With rev-vdW-DF2, we obtain for aniline adsorbed on bare Ru(10-10) (coverage 1.09 per nm², intact) a shortest bond from adsorbate C to surface Ru of 2.15 Å.